1. Co(MeCp)2 adsorbed on α-cristobalite SiO2(101) with 4.9 single silanols per nm², coverage 0.61 per nm², intact: rev-vdW-DF2//r2SCAN+rVV10 (remark: the same calculation in r2SCAN+rVV10 missed its lab check) ΔE_ads (negative means binding) -0.66 eV
2. H2S adsorbed on bare zinc-blende ZnS(110), coverage 0.82 per nm², intact: r2SCAN+rVV10 (remark: this method missed its lab check) ΔE_ads (negative means binding) -0.84 eV